Within r2SCAN+rVV10 with HSE06 band edges, interstitial Mn in zinc-blende GaSb in F-43m (in the growth that favours it most, with chemical potentials relative to the elements of -0.38 eV for Mn) (remark: an unsure finite-size correction; a lower state may be missing; not checked against measurements) is found to have a ΔE_f(q = +2) with the Fermi energy at the VBM of 1.13 eV, a ΔE_f(q = +1) with the Fermi energy at the VBM of 1.58 eV and a defect formation energy at mid-gap of 2.01 eV.

A defect pair of a substitutional W impurity at the Hf site and a substitutional Y impurity at the Zr site in ordered Hf0.5Zr0.5O2 in Pc (polar orthorhombic phase, Hf and Zr in alternate (001) planes, charge -1, spin 1, about C1 symmetry, nucleus: Y with 8 O at 2.18 to 3.06 Å, part of the defect, 3.74 Å from the atom with the most spin) was studied in PBEsol on HSE06 geometries (remark: hardly checked against measurements for such a metal; the isotropic part lacks core polarization), where its isotropic hyperfine constant a of yttrium-89 equals -0.42 MHz and its A_dip(⁸⁹Y) (A∥ = A_iso + 2A_dip) equals -0.11 MHz.

Ga_Ta substitutional defect in amorphous Ta50Si20N30 (mean over sites) was studied in PBEsol on r2SCAN geometries (remark: not checked against measurements; a learned potential made the glass), where its E_sub (vs. bulk Ga and bulk Ta) equals 1.61 eV.

the aqueous cleavage of the Ge-N bond of GeF3-NHGe(OH)3 (a cluster model of the oxidised surface of a nitride of Ge) by HF with H3O⁺ (3 further explicit waters, etchant at 1 mol/L, its parts already together, associative path) was studied in r2SCAN-D4/SMD//B3LYP-D4 (remark: this method missed its lab check; no saddle was found, so a constrained structure stands in for it), where its ΔG_TS4 relative to the sum of the isolated reactants (Ge-N scission, T = 25 °C) equals -22.6 kJ mol⁻¹.

Within HSE06 ΔSCF on r2SCAN+rVV10 geometries, a C atom (bonded to H, O and 2 C; C-O 1.43 Å, C-C 1.52 Å; one of 3 alike) of intact adsorbed Ti(OiPr)4 on hydroxylated α-Al2O3(0001), with 15.3 bridging OH per nm² (coverage 0.73 per nm²) (remark: not checked against measurements) is found to have a core-level C 1s binding-energy shift (relative to C bonded to H, O and 2 C in gaseous Ti(OiPr)4) of -0.88 eV.

Within RPBE//r2SCAN+rVV10, the reaction Ti(OiPr)4 → Ti(OiPr)3* + OiPr* (dissociative adsorption) on unpassivated TiN(100) surface (1.16 nm² cell) (remark: not checked against measurements) is found to have an adsorption energy before reaction (negative if bound) of 0.03 eV.

The reaction O-H* + AlCl3 → O-AlCl2* + HCl (first ligand exchange) on hydroxylated anatase TiO2(001) with 4.7×10¹⁴ cm⁻² terminal OH groups (1.28 nm² cell) was studied in RPBE//r2SCAN+rVV10 (remark: not checked against measurements), where its adsorption energy before reaction (negative if bound) equals -1.29 eV, its reaction energy after desorption of the gaseous product, relative to the separated reactants equals -0.90 eV, its reaction energy from separated reactants to adsorbed products, before desorption equals -0.84 eV and its E_des of the gaseous product equals -0.06 eV.

Within r²SCAN, a Zn atom (bonded to 4 O; 3.42 Å from the defect) at an O vacancy with one H 2.5 Å away (charge -1; as H on metal; the missing O was bonded to 2 Ga and 1 Zn; the metals nearest to the vacant site are Ga at 1.4 Å, Zn at 1.6 Å, Ga at 2.9 Å, Ga at 3.4 Å and Zn at 3.4 Å) in amorphous In-Ga-Zn-O (In:Ga:Zn = 2:3:1) (remark: such values missed their lab check; a learned potential made the glass; metals trap two of the electrons, and in HSE06 such forms are almost never as stable as charge +1) is found to have a ⁶⁷Zn NQCC (C_Q) of 16.9 MHz and an EFG asymmetry parameter η of 0.53.